Computed values

Ba2Nb5O9 [P4/mmm] by r²SCAN, for its lowest face => specific surface energy 1.11 J/m^2
SrFe2O6 [P-31m] by r²SCAN, for its lowest face => specific surface energy 0.73 J/m^2, ionization potential of the surface 6.70 eV
CaLa2S2F4 [I4/mmm] by r²SCAN, for its lowest face => specific surface energy 0.53 J/m^2, ionization potential of the surface 6.64 eV
Sr2NiMoO6 [I4/m] by r²SCAN+U, for its lowest face => specific surface energy 1.10 J/m^2, ionization potential of the surface 5.85 eV
Zr3NiO [Cmcm] by r²SCAN+rVV10, for its lowest face => specific surface energy 1.81 J/m^2, work function 3.61 eV
BaSn2P2 [R-3m] by r²SCAN, for its lowest face => specific surface energy 0.19 J/m^2, ionization potential of the surface 4.08 eV
Sc2ZrN3 [Immm] by r²SCAN, for its lowest face => specific surface energy 1.47 J/m^2, work function 2.10 eV
ErNiP [P63/mmc] by r²SCAN, for its lowest face => specific surface energy 1.51 J/m^2, work function 3.67 eV
triclinic copper(II) tungstate by r²SCAN, for its lowest face => specific surface energy 0.43 J/m^2, ionization potential of the surface 6.93 eV
LiSc2Rh3 [P-3m1] by r²SCAN, for its lowest face => specific surface energy 1.71 J/m^2, work function 3.94 eV
Sc2NiSi [Amm2] by r²SCAN, for its lowest face => specific surface energy 1.09 J/m^2, work function 3.25 eV
Mn5O8 [C2/m] by r²SCAN+U, for its lowest face => specific surface energy 0.87 J/m^2, ionization potential of the surface 4.75 eV